Computed values

## MgMnIrPt [F-43m]
DFT-PBEsol results
remark: not the ground state
compression modulus: 184 GPa

## ordered Sn0.75Ge0.25 [I-42d]
GAM results
density of electronic states g(E) within roughly 0.2 eV on either side of the Fermi level: 0.583 states/eV per atom

## Ga3BN2P2 [P3m1], on the lattice of Al3BN2P2
DFT-r2SCAN results
⟨dNN⟩: 1.902 Å
average first-shell bond length around the Ga site: 1.987 Å

## CoCu [P3m1]
DFT-PBEsol results
calculated bandgap energy: 0.00 eV

## O8SSeTe2 [Cm], uniaxial strain ∥ [100]: -0.8%
DFT-PBEsol results
strain energy per atom: 0.391 meV per atom
uniaxial stress (tension positive): -0.630 GPa

## ordered In0.125Ga0.625Al0.25As [C2], pressurized to 4.5 GPa
DFT-HSE06 results
average electron effective mass: 0.13 m0

## C16H16N2S4 [P-1]
HSE06+D3(BJ) results
calculated Eg^dir: 2.911 eV

## Ca4Mn3Zn [Pmm2], pressurized to 3 GPa
DFT-r2SCAN results
longest Zn bond length in the first coordination shell: 2.653 Å
volumetric strain: -9.053 %

## AgCaFTe [P4/nmm], uniaxial strain ∥ [001]: +0.5%
TASK results
remark: doubtful
hole effective mass mh* harmonically averaged over directions: 0.597 m0

## In8W [I4/mmm]
DFT-PBEsol results
remark: doubtful: the cell is unstable against strain in DFT
C11: 52.90 GPa
C12: 63.29 GPa
C13: 53.18 GPa
C33: 87.79 GPa
C44: -22.76 GPa

## Mg3P2 [C2/m], -2.4% (001) biaxial strain, out-of-plane dimension fixed
DD-PBE0 results
calculated bandgap energy: 1.98 eV
observed: unstrained Mg3P2 (Ia-3): band gap = 1.6 eV (approximate value)

## ZrCdMg2 [P4/mmm]
DFT (LDA) results
average volume per atom: 20.0 Å³/atom

## PtSeTe [P-3m1]
rVV10 results
density of electronic states g(E) within roughly 0.4 eV on either side of the Fermi level: 0.387 states/eV per atom
Voigt–Reuss–Hill shear modulus: 28.07 GPa
aggregate Young's modulus Y (VRH): 71.90 GPa
C11: 143.4 GPa
C12: 49.79 GPa
C13: 35.55 GPa

## V2CoNi3 [P4/mmm]
DFT-r2SCAN results
compression modulus: 207 GPa

## Ta5Pd [P4/mmm]
PET-OMAD-S (machine-learned potential) results
Voigt–Reuss–Hill shear modulus: 45.25 GPa
aggregate Young's modulus Y (VRH): 125.8 GPa
C11: 228.5 GPa
C12: 185.2 GPa
C13: 166.2 GPa
C33: 226.2 GPa

## C5Cl3MnO5Sn [P21/c], under biaxial strain of +2% in the (001) plane
HSEsol results
calculated Eg^dir: 4.632 eV
hole effective mass mh* harmonically averaged over directions: 6.017 m0

## CuAgCdGeSe2Te2 [P1], +2% uniaxial strain along [010], other dimensions held
DFT-PBEsol results
strain energy per atom: 2.156 meV per atom
uniaxial stress (tension positive): 1.361 GPa

## GeRuTa [P-6m2]
DFT-r2SCAN results
ΔHf: -0.36 eV/atom

## Sc3O [R-3c]
DFT-r2SCAN results
a-axis lattice constant: 5.653 Å
length of lattice vector c: 15.52 Å
calculated density: 3.501 g/cc
⟨dNN⟩: 2.249 Å

## GeO5Sc2 [C2/c], uniaxial strain ∥ [010]: -2%
SG4 results
strain energy per atom: 2.971 meV per atom
uniaxial stress (tension positive): -3.547 GPa

## NiAs-type BeTe
DFT-HSE06 results
density of electronic states g(E) within roughly 0.2 eV on either side of the Fermi level: 0.093 states/eV per atom

## AlCoCu3 [I4mm]
SCAN+rVV10 results
density of electronic states g(E) within roughly 0.2 eV on either side of the Fermi level: 0.374 states/eV per atom
spin polarisation near the Fermi level: -17.87 %
maximum local spin moment: 1.696 μ_B

## Cs4HgP2 [R-3m]
vdW-DF-cx results
C13: 10.38 GPa
C33: 38.10 GPa
C44: 4.91 GPa
VRH Poisson's ratio: 0.352
longitudinal acoustic velocity (polycrystalline average): 2.478 km/s
S-wave velocity of the polycrystalline material: 1.183 km/s

## InRhU [P-62m]
DFT-HSE06 results
magnetic moment per atom: 0.80 μ_B/atom

## CdPb5Sn2Te8 [Cm]
DFT-HSE06 results
calculated bandgap energy: 0.84 eV

## KTaO3 [Pm-3m]
DFT-PBEsol results
compression modulus: 203 GPa
observed: bulk modulus = 230 GPa

## CdGd3O [R-3m], uniaxial strain ∥ [0001]: -3%
DFT-r2SCAN results
average volume per atom: 22.3 Å³/atom

## Pd5SbTl [P4/mmm]
DFT-HSE06 results
density of electronic states g(E) within roughly 0.2 eV on either side of the Fermi level: 0.141 states/eV per atom

## ordered In0.75Ga0.25Se0.75S0.25 [Cm], +2% (100) biaxial strain, out-of-plane dimension fixed
r2SCAN+D3(BJ) results
hole effective mass mh* harmonically averaged over directions: 0.240 m0
strain energy per atom: 6.632 meV per atom
average in-plane stress (tensile positive): 1.924 GPa

## MnIr3O8 [R-3m], -1% uniaxial strain along [11-20]
rev-vdW-DF2 results
average volume per atom: 11.7 Å³/atom

## C8H6Br4 [P-1], pressurized to 8 GPa
HSE06+D3 results
longest C bond length in the first coordination shell: 1.466 Å
volumetric strain: -28.36 %

## Pt3Sb4Sr2Zn [P-4m2]
r2SCAN+SOC results
ΔHf: -0.76 eV/atom